Computed values

At the HISS level, ZrTiNi2Ge4 (P4mm) (at 5 GPa) shows a near-Fermi-level density of states (DOS, window half-width ≈ 0.2 eV) of 0.342 states/eV per atom.

According to DFT-HSE06, Ag1 Te2 Y1 (P2/m, No. 10) has a calculated lowest direct bandgap of 1.826 eV and a directionally averaged hole effective mass (harmonic mean) of 0.271 m₀.

At the DFT-PBEsol level, Mg5 S2 Se2 Te2 Zn1 (P1, No. 1) shows an ε_∞ (isotropic average) of 5.346 and an orientationally averaged refractive index in the long-wavelength limit of 2.312.

At the DFT-r2SCAN level, Ba4 Cd2 P1 Sb3 (Cm, No. 8) shows a wavenumber of the lowest-lying optical phonon at the Brillouin zone centre (negative if imaginary) of 38.86 cm-1.

According to AM05, Be1 Pb2 Sn1 Te4 (P2/m, No. 10) (remark: doubtful: it includes the strain energy of another functional's geometry) has a heat of formation of -0.1 eV/atom.

At the vdW-DF2 level, C4 Mo1 Si2 Ti1 (P3m1, No. 156) (under an applied pressure of 16 GPa) shows a cell volume per atom of 11 Å³ per atom.

According to DFT-r2SCAN, magnesia (Fm-3m, No. 225) (applied [001]–[110] shear of +1.5%) has a wavenumber of the lowest-lying optical phonon at the Brillouin zone centre (negative if imaginary) of 398.1 cm-1.

According to N12, Pb2 S1 Se1 Te2 Zn2 (Pm, No. 6) has an effective mass of electrons of 0.20 m₀.

According to r2SCAN+rVV10, Ba2 Co1 Ga1 (R3m, No. 160) (same cell size and shape as Ba2PtGa) (remark: doubtful) has an avg. Fermi velocity v_F of 1.835 10⁵ m/s.

At the DFT-PBEsol level, Cu2 Mg1 Se1 Sn1 Te3 (Cm, No. 8) (remark: without LO-TO splitting) shows a highest optical phonon frequency at Γ of 277 cm-1.

According to DFT-PBEsol, As3 Ga2 In4 N3 (Pmm2, No. 25) has a bulk modulus of 90 GPa.

According to optB88-vdW, As1 Ni1 Sb1 (P21/c, No. 14) (remark: doubtful: it includes the strain energy of another functional's geometry) has a heat of formation of -0.1 eV/atom.